r2SCAN+rVV10 + transition-state theory with a kT/h prefactor run on oxygen vacancy (V_O) close to the interface between amorphous La2O3 and amorphous SiO2, 0.3 Å into the amorphous SiO2 from interface 1, total charge 0, reaction: the O vacancy + H2 → 2 H on its cations (remark: one path at one site in one model; the H2 is bound to the site; not checked against measurements) finished: log10 of the reverse-reaction rate per second with zero-point vibrational energy correction, 125 °C = 1.6, log10 of the reverse-reaction rate per second with zero-point vibrational energy correction, 400 °C = 6.5
binary-encounter-Bethe (BEB) theory on G0W0 levels//ωB97X-D3(BJ) run on gaseous ZnCl(O2CH), name: chloro(formato)zinc (remark: this method missed its lab check) finished: maximum total electron-impact ionization cross section = 10.6 Å²
DFT-r2SCAN run on CHf in #225, Sn diffusing by the vacancy mechanism, at a Hf lattice site with a paired Hf vacancy, rich limits bounded by the pure elements or by spontaneously forming vacancies, no competing compounds included (remark: this method missed its lab check; a lower resting form isn't counted; a lower path may be missing; diffusion in real samples may be far faster) finished: activation energy of diffusion with equilibrium vacancies, Hf-rich = 12.48 eV, activation energy of diffusion with equilibrium vacancies, C-rich = 11.03 eV
r2SCAN+rVV10 run on Ru(0001), with a quarter layer of O in hcp hollows (2×2), band of the rock of CH3 bonded to O (2 modes per cell) at the reacting site after the step MeOH → OMe* + H* (MeOH dissociates at a bond to H), 1.0 nm² cell (remark: not checked against measurements; the product may have lower forms) finished: infrared intensity per cell for polarization perpendicular to the surface = 0.1 km/mol
harmonic transition-state theory on optB88-vdW//rev-vdW-DF2 run on the reaction HCOOH* → CHOH* + O* on Ir(211) precovered with 1.6 (Cp) per nm², 1.82 nm² cell (remark: the same calculation in rev-vdW-DF2 missed its lab check on clean surfaces' barriers; any barrier to entering the layer is left out) finished: log10 γ (reaction probability per gas-phase collision with the surface, no blocking by the layer, 300 °C) = -0.3
PBEsol on HSE06 geometries run on β-Ga2O3, Cd-on-Ga substitution, net charge 0, electron spin 1/2, host Ga site with 6 bonds to O averaging 2.00 Å, symmetry close to C1 finished: total spin-up minus spin-down population of the Cd atoms = 0.11 electrons, total spin-up minus spin-down population of the Ga atoms = -0.01 electrons, total spin-up minus spin-down population of the O atoms = 0.90 electrons
DFT-HSE06 run on HfZrO4 in Pc, Al on Zr's site next to Ga on Hf's site, polar orthorhombic phase, Hf and Zr in alternate (001) planes, charge -1, spin 1/2, about C1 symmetry, nucleus: Hf with 7 O at 2.02 to 2.27 Å, 3.23 Å from the atom with the most spin (remark: this charge is never the stable one; the isotropic part lacks core polarization) finished: isotropic component of the ¹⁷⁷Hf hyperfine tensor = -1.74 MHz, ¹⁷⁷Hf anisotropic hyperfine parameter b (A∥ = a + 2b) = -0.04 MHz
ωB97M-V//ωB97X-D3(BJ) run on gaseous AlMe(iPr-amd), name: (N,N'-diisopropylacetamidinato)(methyl)aluminium (remark: not checked against measurements) finished: adiabatic electron affinity (EA_a) = 0.48 eV
DFT-PBEsol run on GaInO4Zn in #160, interstitial Al, ordered structure, +3 charge state (remark: its small supercell probably lowers the symmetry) finished: Al self-force constant along the softest principal axis = 12.2 eV/Å², on-site force constant of Al along the intermediate principal axis = 18.3 eV/Å², on-site spring constant k_max of aluminum in the direction of greatest stiffness = 29.4 eV/Å²
DFT-HSE06 run on 2H-MoSe2, Be-on-Mo substitution finished: E_ZPL (hole capture, initial charge -2) = 1.05 eV, structural relaxation energy after a defect of charge -2 captures a hole = 0.05 eV, luminescence band maximum for radiative capture of a hole by the defect with charge -2 = 0.99 eV, 300 K emission peak width (FWHM) for capture of a VBM hole by the -2 charge state = 0.12 eV
RPBE run on Sb solute at the Σ11 (332)/[1-10] symmetrical tilt grain boundary of bcc Mo, one solute per 0.93 nm² of boundary area (remark: only its sign in r2SCAN was checked against measurements) finished: Rice-Wang ΔW_sep per solute, no solute migration to a better surface site after cleavage (< 0 embrittling) = -1.56 eV
HSE06 ΔSCF on r2SCAN+rVV10 geometries run on hydroxylated (0001) surface of wurtzite ZnO with 5.6 bridging OH groups per nm², C atom (bonded to 3 H and N; C-N 1.46 Å; one of 4 alike) of intact adsorbed Hf(NMe2)4, θ = 0.92 nm⁻² (remark: its lab check passed, but had no case like this; the slab has an unscreened polarization field; the slab's own field lowers the top's lines by roughly 0.2 eV against the substrate's; a bond of the surface opens) finished: C 1s core-level binding energy (CLBE, from the surface's pre-adsorption vacuum level, aligned to one measured peak) = 288.55 eV
PBEsol on r2SCAN geometries run on additional zinc atom in the amorphous W39Si23N38 matrix, initial guess: largest voids, structure relaxed, mean across sites (remark: not checked against measurements; a learned potential made the glass; an estimate, as the glass settled further at some sites; the glass settled further at some sites) finished: solution energy with bulk zinc as the reference state = 0.03 eV
DD-PBE0 on r2SCAN+rVV10 geometries run on perovskite cell of 8 SrTiO3 units with 4 of its strontium atoms replaced by barium, one quasi-random cell, (111) film clamped to the lattice of SrRuO3, space group Cc (remark: not checked against measurements; for one orientation of the dopants) finished: calculated E_g = 3.49 eV
DFT-r2SCAN run on P substituting for Mo at the coincidence interface of tetragonal MoSi2(110) with O-terminated α-quartz SiO2(0001), substituting for Mo 1.3 Å from the interface plane, one solute atom per 1.59 nm², matched at 9:7 surface cells, rotated by 19°, SiO2 strained by 4.4% and 4% (remark: not checked against measurements; an idealized interface, with no sites tried inside the SiO2; the partner has distorted) finished: segregation energy relative to a substitutional site in bulk MoSi2 (negative = favorable segregation) = -6.69 eV
r2SCAN+rVV10 run on polar orthorhombic (Pca21) Hf0.5Zr0.5O2 with Zn on 3.12% of the cation sites and compensating vacancies on 1.56% of the O sites, (111) thin film, in-plane biaxial strain 0%, one Zr16Hf15ZnO63 quasirandom supercell, homogeneous ferroelectric switching with the path passing through the tetragonal polymorph finished: saddle-point volume per cation site = 33.45 Å^3, calculated E_g (at the transition state) = 4.32 eV
RPBE on r2SCAN geometries run on additional zinc atom in the amorphous W50Si20N30 matrix, initial guess: largest voids, structure relaxed, mean across sites (remark: the same calculation in r2SCAN missed its lab check; a learned potential made the glass; other atoms move most in some hops; some hops end in hardly any well; the glass settled further at some sites; single hops understate the barrier to diffusion) finished: minimum single-hop barrier = 1.43 eV, dissolution energy at the saddle point of the lowest-barrier hop, relative to bulk Zn = 2.25 eV
RPBE on rescaled r2SCAN geometries run on Co in #225, Mn_Co-O_i pair, 108 sites, d = 3.98 Å, 1 shared host neighbour, O 6-fold coordinated by Co, parallel magnetic moments (remark: not checked against measurements) finished: E_bind (> 0 attractive, < 0 repulsive) = -0.032 eV
rev-vdW-DF2 run on a parallel bilayer of WS2 sliding from AbA BcB to AbA CaC stacking, under a vertical pressure of 1 GPa, sites lettered from the bottom, anions in capitals (remark: not checked against measurements) finished: peak shear stress between the layers = 676 MPa
DFT-HSE06 run on rhombohedral FOY in #166, Pd-on-Y substitution finished: nearest-neighbour Pd–O distance, charge state +1 = 1.93 angstrom, Pd displacement from the ideal lattice site, charge state +1 = 0.23 angstrom, nearest-neighbour Pd–O distance, charge state 0 = 1.90 angstrom, Pd displacement from the ideal lattice site, charge state 0 = 0.83 angstrom, nearest-neighbour Pd–O distance, charge state -1 = 1.96 angstrom, Pd displacement from the ideal lattice site, charge state -1 = 1.06 angstrom
r2SCAN+rVV10 run on polar orthorhombic (Pca21) HfO2 with Si on 3.12% of the cation sites and Ti on 3.12% of the cation sites, at zero stress, one Hf30SiTiO64 SQS realization, spatially uniform switching, roles of polar and spacer layers exchanged (remark: this method missed its lab check; real films switch at far lower fields) finished: intrinsic coercive field for forward switching, from the steepest slope of the energy path = 11.5 MV/cm, homogeneous-switching coercive field from the path's steepest slope, backward = 10.3 MV/cm
DFT-r2SCAN run on amorphous Ga-Zn oxide (Ga:Zn = 5:1), Ga atom (bonded to 4 O; 2.40 Å from the defect) at interstitial H (charge +1; as a hydroxyl; nearest metals Ga at 2.4 Å, Zn at 2.5 Å, Ga at 3.0 Å, Ga at 3.1 Å and Ga at 3.2 Å) (remark: such values missed their lab check; a learned potential made the glass) finished: nuclear quadrupole coupling constant C_Q of ⁷¹Ga = 12.4 MHz, EFG tensor asymmetry = 0.62
LAK ΔSCF on r2SCAN geometries run on a-In–Ga–Zn–O with cation ratio In:Ga:Zn = 2:3:1, O atom (neighbours Ga at 1.83 Å (which has 4 O), Ga at 1.92 Å (5 O), In at 2.40 Å (6 O)), quenched structure 4, no defects (remark: not checked against measurements; a learned potential made the glass) finished: ΔBE(O 1s) relative to the O mean in the defect-free film = -0.23 eV
DFT-r2SCAN run on Cu in Fm-3m, Co-O pair (Co on Cu's site and interstitial O), 108-site supercell, 4.04 Å apart, sharing 1 host neighbour, O beside 6 Cu finished: relaxation volume difference ΔΩ_rel (pair minus sum of isolated defects) = -0.2 Å^3, largest shift in position of any host atom = 0.18 angstrom, Bader charge on Co = 0.20 e, minimum Co-Cu distance = 2.44 angstrom, distance of the cobalt atom from its nominal lattice position = 0.04 angstrom, Bader charge on O = -1.14 e